We ran r2SCAN+rVV10 on NbRuSb(110) grown on Y3TaO7(100) and found that its work of separation W_sep is 1.36 J m-2, its shortest distance across the interface is 1.93 Å and its interface dipole Δ is 2.16 eV.
We ran r2SCAN+rVV10 on TiO2(112) (I4_1/amd) grown on SrMoO4(001) and found that its work of separation W_sep is 1.31 J m-2, its shortest distance across the interface is 2.19 Å and its interface dipole Δ is 1.43 eV.
When Fm-3m PbF2(111) on Cmcm TlI(010), fit 2 is calculated with r2SCAN+rVV10, the work of separation W_sep is 0.317 J m-2, the shortest distance across the interface is 2.97 Å and the interface dipole Δ is 0.292 eV.
We ran r2SCAN+rVV10 on P63/mmc Mg(0001) on P63/mmc TaS2(0001) and found that its work of separation W_sep is 1.57 J m-2, its shortest distance across the interface is 2.43 Å and its contact potential difference (CPD) is -2.24 eV.
When LaZn5(10-10) grown on CdCl2(0001), lattice match 2 is calculated with r2SCAN+rVV10 (remark: this method failed a lab check: work of separation), the work of separation W_sep is 0.888 J m-2.
When P63mc CdS(10-10) on R-3m RbYS2(0001) is calculated with r2SCAN+rVV10, the work of separation W_sep is 0.304 J m-2, the shortest distance across the interface is 3.52 Å and the interface dipole Δ is 2.40 eV.
When In(101) grown on Ba2ZnN2(110) is calculated with r2SCAN+rVV10 (remark: this method failed a lab check: work of separation), the work of separation W_sep is 0.916 J m-2.
When Fm-3m Pt(110) on P21/c PrCuS2(001), fit 2 is calculated with r2SCAN+rVV10 (remark: this method failed a lab check: work of separation), the work of separation W_sep is 2.29 J m-2.
When Fm-3m MgSe(100) on F-43m GaN(100), fit 2 is calculated with r2SCAN+rVV10, the work of separation W_sep is 2.09 J m-2, the shortest distance across the interface is 2.03 Å and the interface dipole Δ is 0.824 eV.
When CaZn2P2(0001) grown on SrZn2P2(0001) is calculated with r2SCAN+rVV10, the work of separation W_sep is 1.47 J m-2, the shortest distance across the interface is 2.48 Å and the interface dipole Δ is 0.0736 eV.
When Zn(10-10) grown on Zr2Se(100) is calculated with r2SCAN+rVV10, the work of separation W_sep is 1.65 J m-2, the shortest distance across the interface is 2.66 Å and the contact potential difference (CPD) is 0.402 eV.
We ran r2SCAN+rVV10 on Pt(111) grown on TeO3(0001) (remark: this method failed a lab check: work of separation) and found that its work of separation W_sep is 2.40 J m-2.
We ran r2SCAN+rVV10 on F-43m ZnTe(110) on F-43m InP(110) and found that its work of separation W_sep is 1.29 J m-2, its shortest distance across the interface is 2.32 Å and its interface dipole Δ is 0.0196 eV.
We ran r2SCAN+rVV10 on Fm-3m TiC(100) on Fm-3m Ir2P(100) and found that its work of separation W_sep is 4.12 J m-2, its shortest distance across the interface is 2.10 Å and its contact potential difference (CPD) is -0.461 eV.
When NiSi2(110) grown on NaCl(100) is calculated with r2SCAN+rVV10 (remark: this method failed a lab check: work of separation), the work of separation W_sep is 0.281 J m-2.
When Ir(111) grown on NbIr(100), lattice match 3 is calculated with r2SCAN+rVV10, the work of separation W_sep is 5.09 J m-2, the shortest distance across the interface is 2.50 Å and the contact potential difference (CPD) is 1.75 eV.
When P42/mnm SnO2(100) on F-43m GaN(100), fit 2 is calculated with r2SCAN+rVV10, the work of separation W_sep is 3.39 J m-2, the shortest distance across the interface is 1.82 Å and the interface dipole Δ is -0.944 eV.
We ran r2SCAN+rVV10 on hexagonal MoTe2(0001) grown on MnPS3(001) and found that its work of separation W_sep is 0.299 J m-2, its shortest distance across the interface is 3.88 Å and its interface dipole Δ is 0.103 eV.
We ran r2SCAN+rVV10 on Fm-3m Al(100) on P4/nbm BaAl2Te4(100) (remark: this method failed a lab check: work of separation) and found that its work of separation W_sep is 0.300 J m-2.
We ran r2SCAN+rVV10 on P42/mnm MgF2(110) on Imma Zn2SnO4(001) [spinel (100)] and found that its work of separation W_sep is 0.619 J m-2, its shortest distance across the interface is 2.03 Å and its interface dipole Δ is 1.72 eV.
We ran r2SCAN+rVV10 on BaO(100) grown on FeS2(100) and found that its work of separation W_sep is 0.509 J m-2, its shortest distance across the interface is 3.38 Å and its interface dipole Δ is -1.11 eV.
We ran r2SCAN+rVV10 on P42/mnm RuO2(110) on P4/nmm InBi(001) and found that its work of separation W_sep is 1.10 J m-2, its shortest distance across the interface is 2.10 Å and its contact potential difference (CPD) is 1.04 eV.
When InGaP2(100) [zincblende (110)] grown on ZnAl2S4(110) is calculated with r2SCAN+rVV10, the work of separation W_sep is 0.653 J m-2, the shortest distance across the interface is 2.34 Å and the interface dipole Δ is -0.0347 eV.
When Pm-3m CuAu3(100) on Fm-3m NbN(100) is calculated with r2SCAN+rVV10, the work of separation W_sep is 1.97 J m-2, the shortest distance across the interface is 2.04 Å and the contact potential difference (CPD) is 1.70 eV.